Computed values

At the PBEsol level, ZrPd2Ge3 (I4/mmm) (same cell size and shape as ZrNi2Ge3) shows an electronic density of states near the Fermi level (within about 0.4 eV) of 0.332 states/eV per atom.

According to HSE06, Ti5Cu6Al (Immm) has an electronic density of states near the Fermi level (within about 0.4 eV) of 0.447 states/eV per atom, a spin polarisation near the Fermi level of -1.88 % and a largest local spin magnetic moment μ_spin of 1.110 μ_B.

At the r2SCAN+rVV10 level, CrPt12Zn3 (P4/mmm) ((001) plane strained biaxially by -1.5%) shows an electronic density of states near the Fermi level (within about 0.4 eV) of 0.769 states/eV per atom, a spin polarisation near the Fermi level of 13.55 %, a largest local spin magnetic moment μ_spin of 2.926 μ_B, a total energy per atom referenced to zero strain of 6.486 meV per atom and an average in-plane stress (tensile positive) of -4.910 GPa.

At the MVS level, Co4Si (I4/m) (collinear AFM, moments changing sign from one (001) plane to the next) shows an electronic density of states near the Fermi level (within about 0.4 eV) of 1.597 states/eV per atom and a largest local spin magnetic moment μ_spin of 0.875 μ_B.

According to PBEsol, Zr10Cu4InGa (Cmmm) (at a pressure of 15 GPa) has an electronic density of states near the Fermi level (within about 0.4 eV) of 0.734 states/eV per atom.

At the rVV10 level, Ta4WSSe9 (R3m) shows an electronic density of states near the Fermi level (within about 0.4 eV) of 0.559 states/eV per atom.

At the LDA level, Pt5NiP (P4/mmm) shows an electronic density of states near the Fermi level (within about 0.4 eV) of 1.042 states/eV per atom and a largest local spin magnetic moment μ_spin of 0.749 μ_B.

According to r²SCAN, VTi2NbO8 (Cmm2) (same cell size and shape as VHf2NbO8) has an electronic density of states near the Fermi level (within about 0.4 eV) of 0.252 states/eV per atom, a spin polarisation near the Fermi level of 99.38 % and a largest local spin magnetic moment μ_spin of 1.806 μ_B.